First-principles data

r²SCAN predicts that ScNi2In2 in P4/nmm has an electric field gradient (EFG) V_zz at scandium nuclei of 3.29 ×10²¹ V/m², an EFG asymmetry (Sc) of 0.00, a magnitude of the Sc quadrupole coupling constant of 17.5 MHz and a highest NQR transition frequency for Sc of 3.75 MHz.
r2SCAN+U+rVV10 gives triclinic Ba2Cl8MnTl in #2 an electric field gradient (EFG) V_zz at manganese nuclei of -1.52 ×10²¹ V/m², an EFG asymmetry (Mn) of 0.21, a magnitude of the Mn quadrupole coupling constant of 12.1 MHz and a highest NQR transition frequency for Mn of 3.61 MHz.
r²SCAN predicts that orthorhombic ordered Hf0.5Zr0.5Cr2 in #22 has an electric field gradient (EFG) V_zz at hafnium nuclei of 4.46 ×10²¹ V/m², an EFG asymmetry (Hf) of 0.74, a magnitude of the Hf quadrupole coupling constant of 364 MHz, a highest NQR transition frequency for Hf of 73.4 MHz, an electric field gradient (EFG) V_zz at zirconium nuclei of 2.83 ×10²¹ V/m² and an EFG asymmetry (Zr) of 0.34.
r2SCAN+rVV10 gives CH4AgClN2S in Pbca an electric field gradient (EFG) V_zz at silver nuclei of 6.57 ×10²¹ V/m², an EFG asymmetry (Ag) of 0.87, an electric field gradient (EFG) V_zz at carbon nuclei of 2.93 ×10²¹ V/m², an EFG asymmetry (C) of 0.06, an electric field gradient (EFG) V_zz at sulfur nuclei of 19.4 ×10²¹ V/m² and an EFG asymmetry (S) of 0.03.
r2SCAN+rVV10 gives C8H16N2O6 in P21/c an electric field gradient (EFG) V_zz at nitrogen nuclei of -2.85 ×10²¹ V/m², an EFG asymmetry (N) of 0.85, a magnitude of the N quadrupole coupling constant of 1.41 MHz and a highest NQR transition frequency for N of 1.36 MHz.
r²SCAN gives rhombohedral MgO6PtSc2 in #148 an electric field gradient (EFG) V_zz at magnesium nuclei of 0.52 ×10²¹ V/m², an EFG asymmetry (Mg) of 0.00, a magnitude of the Mg quadrupole coupling constant of 2.51 MHz, a highest NQR transition frequency for Mg of 0.754 MHz, an electric field gradient (EFG) V_zz at scandium nuclei of 6.16 ×10²¹ V/m² and an EFG asymmetry (Sc) of 0.00.
r²SCAN predicts that hexagonal nickel carbodiimide (NiCN2) in #194 has an electric field gradient (EFG) V_zz at nickel nuclei of 0.69 ×10²¹ V/m², an EFG asymmetry (Ni) of 0.00, a magnitude of the Ni quadrupole coupling constant of 2.70 MHz, a highest NQR transition frequency for Ni of 1.35 MHz, an electric field gradient (EFG) V_zz at carbon nuclei of -3.94 ×10²¹ V/m² and an EFG asymmetry (C) of 0.00.
r2SCAN+rVV10 predicts that monoclinic C10H14N2O8P2Zn2 in #14 has an electric field gradient (EFG) V_zz at nitrogen nuclei of -6.25 ×10²¹ V/m², an EFG asymmetry (N) of 0.15, a magnitude of the N quadrupole coupling constant of 3.09 MHz, a highest NQR transition frequency for N of 2.43 MHz, an electric field gradient (EFG) V_zz at zinc nuclei of -1.19 ×10²¹ V/m² and an EFG asymmetry (Zn) of 0.87.
r²SCAN gives monoclinic InO4Rb2Tl in #10 an electric field gradient (EFG) V_zz at thallium nuclei of 14.2 ×10²¹ V/m², an EFG asymmetry (Tl) of 0.21, an electric field gradient (EFG) V_zz at indium nuclei of 6.14 ×10²¹ V/m², an EFG asymmetry (In) of 0.10, a magnitude of the In quadrupole coupling constant of 115 MHz and a highest NQR transition frequency for In of 19.1 MHz.
r2SCAN+rVV10 predicts that CrTeS in P3m1 has an electric field gradient (EFG) V_zz at chromium nuclei of -0.78 ×10²¹ V/m², an EFG asymmetry (Cr) of 0.00, a magnitude of the Cr quadrupole coupling constant of 2.83 MHz, a highest NQR transition frequency for Cr of 1.42 MHz, an electric field gradient (EFG) V_zz at tellurium nuclei of -27.9 ×10²¹ V/m² and an EFG asymmetry (Te) of 0.00.
r²SCAN gives orthorhombic CuGaTi in #71 an electric field gradient (EFG) V_zz at titanium nuclei of -6.00 ×10²¹ V/m², an EFG asymmetry (Ti) of 0.15, a magnitude of the Ti quadrupole coupling constant of 35.8 MHz, a highest NQR transition frequency for Ti of 7.66 MHz, an electric field gradient (EFG) V_zz at copper nuclei of -2.12 ×10²¹ V/m² and an EFG asymmetry (Cu) of 0.99.
r²SCAN gives hexagonal Rh2SnY in #194 an electric field gradient (EFG) V_zz at yttrium nuclei of -5.75 ×10²¹ V/m², an EFG asymmetry (Y) of 0.00, an electric field gradient (EFG) V_zz at rhodium nuclei of -2.85 ×10²¹ V/m², an EFG asymmetry (Rh) of 0.00, an electric field gradient (EFG) V_zz at tin nuclei of 14.5 ×10²¹ V/m² and an EFG asymmetry (Sn) of 0.00.
r²SCAN gives MnCuSb2 in Amm2 an electric field gradient (EFG) V_zz at manganese nuclei of 1.11 ×10²¹ V/m², an EFG asymmetry (Mn) of 0.36, a magnitude of the Mn quadrupole coupling constant of 8.83 MHz, a highest NQR transition frequency for Mn of 2.58 MHz, an electric field gradient (EFG) V_zz at copper nuclei of -1.07 ×10²¹ V/m² and an EFG asymmetry (Cu) of 0.72.
r2SCAN+rVV10 gives Fr3H2I in P-3m1 an electric field gradient (EFG) V_zz at hydrogen nuclei of -0.019 ×10²¹ V/m², an EFG asymmetry (H) of 0.00, a magnitude of the H quadrupole coupling constant of 0.0013 MHz, a highest NQR transition frequency for H of 0.001 MHz, an electric field gradient (EFG) V_zz at iodine nuclei of 6.48 ×10²¹ V/m² and an EFG asymmetry (I) of 0.00.
r²SCAN predicts that monoclinic Ba4C4F2MgN8 in #14 has an electric field gradient (EFG) V_zz at magnesium nuclei of 0.45 ×10²¹ V/m², an EFG asymmetry (Mg) of 0.39, a magnitude of the Mg quadrupole coupling constant of 2.18 MHz, a highest NQR transition frequency for Mg of 0.634 MHz, an electric field gradient (EFG) V_zz at fluorine nuclei of 0.85 ×10²¹ V/m² and an EFG asymmetry (F) of 0.25.
r2SCAN+rVV10 gives Ac2SnAt2 in R-3m an electric field gradient (EFG) V_zz at actinium nuclei of 3.09 ×10²¹ V/m², an EFG asymmetry (Ac) of 0.00, an electric field gradient (EFG) V_zz at tin nuclei of 0.75 ×10²¹ V/m², an EFG asymmetry (Sn) of 0.00, an electric field gradient (EFG) V_zz at astatine nuclei of -1.52 ×10²¹ V/m² and an EFG asymmetry (At) of 0.00.
r2SCAN+U gives tetragonal CeF8LaLi2 in #82 an electric field gradient (EFG) V_zz at lanthanum nuclei of -7.81 ×10²¹ V/m², an EFG asymmetry (La) of 0.00, a magnitude of the La quadrupole coupling constant of 38.9 MHz and a highest NQR transition frequency for La of 8.34 MHz.
r²SCAN predicts that orthorhombic BiMg6Rh5 in #71 has an electric field gradient (EFG) V_zz at bismuth nuclei of 25.1 ×10²¹ V/m², an EFG asymmetry (Bi) of 0.03, a magnitude of the Bi quadrupole coupling constant of 256 MHz and a highest NQR transition frequency for Bi of 42.7 MHz.
r²SCAN predicts that monoclinic CuV in #11 has an electric field gradient (EFG) V_zz at vanadium nuclei of 1.32 ×10²¹ V/m², an EFG asymmetry (V) of 0.22, a magnitude of the V quadrupole coupling constant of 1.65 MHz, a highest NQR transition frequency for V of 0.353 MHz, an electric field gradient (EFG) V_zz at copper nuclei of -0.70 ×10²¹ V/m² and an EFG asymmetry (Cu) of 0.81.
r²SCAN predicts that monoclinic Fe2PdSe4 in #12 has an electric field gradient (EFG) V_zz at iron nuclei of -4.23 ×10²¹ V/m² and an EFG asymmetry (Fe) of 0.51.
r2SCAN+rVV10 gives triclinic C8H18O12U in #2 an electric field gradient (EFG) V_zz at uranium nuclei of 101 ×10²¹ V/m² and an EFG asymmetry (U) of 0.20.
r²SCAN predicts that Sr2Ag6Zn3 in R-3c has an electric field gradient (EFG) V_zz at zinc nuclei of -2.42 ×10²¹ V/m², an EFG asymmetry (Zn) of 0.65, a magnitude of the Zn quadrupole coupling constant of 7.14 MHz and a highest NQR transition frequency for Zn of 2.00 MHz.
r²SCAN gives orthorhombic In5NiPdSr in #44 an electric field gradient (EFG) V_zz at strontium nuclei of 4.44 ×10²¹ V/m², an EFG asymmetry (Sr) of 0.01, a magnitude of the Sr quadrupole coupling constant of 32.7 MHz, a highest NQR transition frequency for Sr of 5.46 MHz, an electric field gradient (EFG) V_zz at nickel nuclei of -0.64 ×10²¹ V/m² and an EFG asymmetry (Ni) of 0.78.
r2SCAN+rVV10 gives monoclinic Hf2SbSe6 in #12 an electric field gradient (EFG) V_zz at hafnium nuclei of -3.92 ×10²¹ V/m², an EFG asymmetry (Hf) of 0.26, a magnitude of the Hf quadrupole coupling constant of 319 MHz, a highest NQR transition frequency for Hf of 67.9 MHz, an electric field gradient (EFG) V_zz at antimony nuclei of 5.55 ×10²¹ V/m² and an EFG asymmetry (Sb) of 0.15.